{"compound": "Sn2ZrS3Se3", "space_group": "P3m1", "system": "P_S (site 3 of 3), 1 in 12", "method": "r²SCAN", "remark": "doubtful: it includes the strain energy of another functional's geometry", "substitution energy E_sub [eV]": 2.09}
{"compound": "Sr2Rh3PtGa4", "space_group": "P-4m2", "system": "neutral Rh vacancy (5-fold site), 30-atom cell, from the pure elements", "method": "PET-OMat-S (machine-learned potential)", "formation energy [eV]": 1.44}
{"compound": "Hf3Rh2PdGaAl2", "space_group": "Amm2", "system": "(010) surface, 12.4 Å film", "method": "r²SCAN", "E_surf [J m⁻²]": 2.36}
{"compound": "CoFeSi", "space_group": "Pnma", "method": "PBEsol", "volume [Å^3/atom]": 10.5}
{"compound": "InScK2O4", "space_group": "P2/m", "system": "P_O (next to 2 In and 1 Sc), 1 in 16", "method": "HSE06", "calculated maximum gap around the Fermi energy [eV]": 1.790, "calculated electronic gap between occupied and empty levels [eV]": 1.413, "M_tot per cell [Bohr magnetons]": 1, "max. atomic spin moment m_s [Bohr magnetons]": 0.506}
{"compound": "Ni3Ir2Ru5", "space_group": "P3m1", "system": "Mo_Ru (site 5 of 5), 20% Mo", "method": "PBEsol", "electronic density of states near the Fermi level (within about 0.4 eV) [states/eV per atom]": 1.160, "DOS spin polarization near E_F [%]": -22.20, "M_tot per cell [Bohr magnetons]": 1.676, "max. atomic spin moment m_s [Bohr magnetons]": 0.651}
{"compound": "PtHf2Si2(100)", "space_group": "P4/mbm", "system": "12.6 Å film", "method": "r²SCAN", "electronic density of states near the Fermi level (within about 0.2 eV) [states/eV per atom]": 0.386}
{"compound": "Nb4CuSi", "space_group": "P4/mcc", "system": "Pt substituting for Cu, 1 in 4", "method": "r2SCAN+SOC", "substitution energy E_sub [eV]": -1.53}
{"compound": "Pt3RhSr2Si4", "space_group": "P-4m2", "system": "V_Pt^0 (4-fold site), 30-atom cell, from the pure elements", "method": "PBEsol", "formation energy [eV]": 2.87}
{"compound": "Zn2GeTe4", "space_group": "I-42m", "method": "PET-OMAD-S (machine-learned potential)", "volume [Å^3/atom]": 29.7}
{"compound": "GaCoMnNb", "space_group": "F-43m", "system": "V_Co^0, 32-atom cell, from the pure elements", "method": "PBEsol", "formation energy [eV]": 1.91}
{"compound": "ordered W0.6Mo0.4", "space_group": "Fmmm", "method": "r²SCAN", "volume [Å^3/atom]": 15.9}